DFT results

Ba4Ir2AlGa (Pm) by r2SCAN → density of states within about 0.4 eV of the Fermi level 0.897 states/eV per atom, energy of mixing from Ba2IrAl and Ba2IrGa in the R3m structure -0.858 meV/atom
Zr3TaC2N2 (R-3m) by PBEsol → density of states within about 0.4 eV of the Fermi level 0.297 states/eV per atom
Ga2SnBi2 (I4/mmm) by MS-PBEl → density of states within about 0.4 eV of the Fermi level 0.515 states/eV per atom
Ca2RuIrSn4 (Amm2), Sr-for-Ca substitution (Sr_Ca) (next to 3 Ir and 10 Sn), on 1 of 8 sublattice sites by PBEsol → density of states within about 0.4 eV of the Fermi level 0.469 states/eV per atom
corundum-type V2O3 (R-3c), Hf substituting for V, 1 in 16 by HSE06 (remark: doubtful: the cell isn't fully relaxed) → density of states within about 0.4 eV of the Fermi level 0.077 states/eV per atom, spin polarisation near the Fermi level 99.75 %, net spin moment of the cell 31 μB, largest spin moment on one atom 1.776 μB
Ta2Au (Fmmm), Zr substituting for Ta, 12.5% Zr by optB88-vdW → density of states within about 0.4 eV of the Fermi level 0.743 states/eV per atom
Sc4Ir7Ge6 (Im-3m) by LDA (VWN) → density of states within about 0.4 eV of the Fermi level 0.409 states/eV per atom
Fe2Si (P-3m1), Ga substituting for Si, 1 in 12 by BEEF-vdW → density of states within about 0.4 eV of the Fermi level 0.661 states/eV per atom, spin polarisation near the Fermi level 26.98 %, net spin moment of the cell 23.28 μB, largest spin moment on one atom 2.523 μB
TiCo4Au (F-43m), Ag-for-Au substitution (Ag_Au), on 1 of 4 sublattice sites by r2SCAN (remark: doubtful) → density of states within about 0.4 eV of the Fermi level 0.937 states/eV per atom, spin polarisation near the Fermi level -52.39 %, net spin moment of the cell 22.63 μB, largest spin moment on one atom 1.773 μB
Ta9Ni2S6 (P-62m), Se-for-S substitution (Se_S) (4-fold site), 16.7% Se doping by OFR2 → density of states within about 0.4 eV of the Fermi level 0.484 states/eV per atom
A15 Nb3Si, Ga-for-Si substitution (Ga_Si), on 1 of 8 sublattice sites by HSE06 → density of states within about 0.4 eV of the Fermi level 0.863 states/eV per atom
V11Mo (Immm), neutral vanadium vacancy (Vac_V) (site 1 of 5), 24-site supercell by r²SCAN-L → density of states within about 0.4 eV of the Fermi level 1.489 states/eV per atom
V9Zn2Si16 (P1), close pair by BEEF-vdW → density of states within about 0.4 eV of the Fermi level 0.477 states/eV per atom
CaIn6Sn (P4/mmm), Mg-for-In substitution (Mg_In) (site 1 of 2), on 1 of 24 sublattice sites by PBEsol (remark: doubtful) → density of states within about 0.4 eV of the Fermi level 0.429 states/eV per atom
Al2C (P63/mmc) by rVV10 → density of states within about 0.4 eV of the Fermi level 0.051 states/eV per atom
Zr5Si3 (Fmmm), Ga-for-Si substitution (Ga_Si) (9-fold site), on 1 of 12 sublattice sites by PBEsol → density of states within about 0.4 eV of the Fermi level 0.944 states/eV per atom